Calculated properties

## the aqueous cleavage of the Si-N bond of Si(OSiH3)3-NHSiH3 (a cluster model of silicon oxynitride) by HF with H3O⁺, 3 further explicit waters, etchant at 1 mol/L, its parts already together, associative path
r2SCAN-D4/SMD//B3LYP-D4 results
remark: this method missed its lab check; ωB97M-V's Si-N barriers are far below those from measured etch rates
activation free energy at 25 °C (largest rise from the reactants or any earlier minimum): 40.0 kJ mol⁻¹
common logarithm of the transition-state theory (TST) rate per bond per second with 1 molar pre-associated etchant at 25 °C: 5.8

## dissociation of adsorbed AlHI₂ into adsorbed AlI₂ and H on the Al/Ir-terminated IrAl(110) surface
harmonic transition-state theory on optB88-vdW//rev-vdW-DF2 results
remark: the same calculation in rev-vdW-DF2 missed its lab check on barriers
300 °C reverse rate constant per site at unit coverages, log10(k/s⁻¹): 10.8
log10 of the probability of reaction per surface impingement from the gas at 300 °C: 0.0

## 4H-SiC [No. 186], Mg at the C position, 4H phase, quasicubic C site, +2 charge state, spin moment 2 μ_B, Mg displaced from the lattice site, without scattering by free carriers, direction-averaged
PBEsol (partly with r2SCAN force constants) + T-matrix and Boltzmann transport results
remark: the same calculation in r2SCAN missed its lab check on dopants that give free carriers; the defect's scattering is probably a little low; leaves out scattering by the defect's spin or reorientation; may not be converged in the phonon mesh; rough, as it's largely extrapolated to long waves; from a small supercell, whose images affect the defect strongly
κ_ph (T = 300 K, n_def = 1 × 10²¹ cm⁻³): 50.4 W/m-K

## bare RuAl(110), O atom (bonded to C, and to Ru of the surface; one of 2 alike) of intact adsorbed CoCp(CO)2, coverage 1.00 per nm²
r2SCAN+rVV10 results
O-C bond distance: 1.24 Å
oxygen–ruthenium bond distance to the surface: 2.25 Å
height above the topmost non-hydrogen atom of the adsorbate-free surface: 2.2 Å

## gaseous ZrCl4(NHMe2), name: tetrachloro(dimethylamine)zirconium
ωB97X-D3(BJ) results
Hirshfeld charge on Zr: 0.56 e
lowest Cl Hirshfeld atomic charge: -0.21 e
maximum Hirshfeld atomic charge q_max(Cl): -0.20 e
Hirshfeld charge on the dimethylamine ligand: 0.23 e

## ligand-exchange intermediate for TaCl₅(g) + Al(C₂H₅)₃(g) → Ta(C₂H₅)Cl₄(g) + Al(C₂H₅)₂Cl(g), in the singlet state, with the new bonds and those yet to be cleaved
ωB97M-V//ωB97X-D3(BJ) results
remark: not checked against measurements
ΔH_298 with respect to the isolated reactants: -83.6 kJ mol⁻¹

## the gas-phase dissociative electron attachment e⁻ + AlF2Br → AlFBr + F⁻
PBE0-D3(BJ)//ωB97X-D3(BJ) results
remark: not checked against measurements
E_th (thermochemical, 0 K): 3.08 eV

## bare Ru(0001), reaction [C2F3O2]* + HfCp(NMe2)3 → NMe2* + [C2F3O2]Hf(C5H5)(NMe2)2* (HfCp(NMe2)3 = (cyclopentadienyl)tris(dimethylamido)hafnium) at a full inhibitor layer of CF3COOH (bound by CF3COOH → C2O2F3* + ½ H2; 6.3 per nm²), 1.57 nm² cell, gas at 10 Pa
transition-state theory on optB88-vdW//r2SCAN+rVV10 results
remark: not checked against measurements; a surface atom is drawn up, over an unknown barrier; from a constrained structure, not a true saddle; its electronic state is in doubt; the adsorbed precursor is ionized, so this holds only at about one per cell; the final products' energy is unknown; with estimated vibrations
log10 of the site-normalized net reaction rate in s⁻¹ at 150 °C, with competing channels neglected: -91.0
log10 of the site-normalized net reaction rate in s⁻¹ at 250 °C, with competing channels neglected: -75.0
log10 of the site-normalized net reaction rate in s⁻¹ at 350 °C, with competing channels neglected: -64.0

## tetragonal SrTiO₃, Al at the Ti position, charge +1, spin 1, about C1 symmetry, nucleus: Al with 6 O at 1.87 to 1.94 Å, part of the defect, 1.94 Å from the atom with the most spin
DD-PBE0 on HSE06 geometries results
remark: some of the distortion may be the host's own; the isotropic part lacks core polarization
²⁷Al isotropic hyperfine coupling constant: -17.0 MHz
axial part b of the aluminum-27 hyperfine interaction (A∥ = A_iso + 2b): -0.21 MHz

## gaseous SbCl2(OEt), name: dichloro(ethoxo)antimony
ωB97M-V//ωB97X-D3(BJ) results
remark: not checked against measurements; the ion is at best metastable
adiabatic ionization energy (AIE): 9.65 eV

## missing O atom near the interface of SiO₂ with 4H-SiC(1-100), interface 2, depth 1.2 Å into a-SiO₂, 2 silicon neighbors
HISS results
remark: one site in one model; the same calculation in HSE06 missed its lab check
trap energy E_T − E_V for the +2/0 transition, with E_V of 4H-SiC: 0.42 eV

## low-density a-InGaZnO₄ (ρ = 5.53 g/cm³), O atom (bonded to 1 In, 1 Ga and 1 Zn; 3.19 Å from the defect) at an O vacancy holding one H (charge +1; as H on metal; the missing O was bonded to 1 Ga and 3 Zn; nearest metals Ga at 1.9 Å, Zn at 2.1 Å, Zn at 2.7 Å, Zn at 3.3 Å and Zn at 3.4 Å)
HSE06 on r2SCAN geometries results
remark: such values missed their lab check; a learned potential made the glass
¹⁷O QCC (C_Q): 5.26 MHz

## Cl⁻ formation from gaseous AlCl(PH₃) by electron-induced ion-pair dissociation, leaving Al(PH₃)⁺
PBE0-D3(BJ)//ωB97X-D3(BJ) results
remark: not checked against measurements
E_th (thermochemical, 0 K): 6.85 eV

## the Y vacancy on Al-terminated D019 Al3Y(10-11), ideal cut, lowest-energy termination
PBEsol results
remark: the same calculation in r2SCAN missed its lab check on pure metals' adatoms; its lowest form is Al vacancy plus Al on Y's site; a lower path may exist; may not be converged with the cell's size; this ideal face wouldn't be stable in equilibrium
migration barrier along [010]: 2.97 eV
E_f + E_m, diffusion ∥ [010], stoichiometric, 300 °C: 3.52 eV
E_m along [010] (from the lowest metastable state on the path): 2.54 eV

## the reaction MoO2Cl2* + H* → MoO2Cl* + HCl* on Si-terminated Mo3Si(110)
harmonic transition-state theory on r2SCAN+rVV10//rev-vdW-DF2 results
remark: the same calculation in rev-vdW-DF2 missed its lab check on barriers
200 °C forward rate constant per site at unit coverages, log10(k/s⁻¹): 2.0
300 °C forward rate constant per site at unit coverages, log10(k/s⁻¹): 4.1
400 °C forward rate constant per site at unit coverages, log10(k/s⁻¹): 5.6
300 °C reverse rate constant per site at unit coverages, log10(k/s⁻¹): 8.7

## SiN:H (Si-rich, amorphous, H content 13 at.%, model Si₅₂N₅₆H₁₆), reaction Si-N + HF → Si-F + H-N of one molecule with one Si-N bond, at one 1.71 Å bond picked as typical, with the attacked Si bonded to 1 H and 3 N, and the leaving N to 3 Si at angles of 115° and 118° to the bond, in the product
r2SCAN+rVV10 results
remark: the glass is a bond-switching model; the attacked bond doesn't fully break
distance of the departing nitrogen atom from the attacked silicon atom: 1.89 Å
Si–F_mol distance at the attacked Si: 1.75 Å
distance between the F of the molecule and the transferred H: 2.11 Å
d(N_leaving–H_transferred): 1.03 Å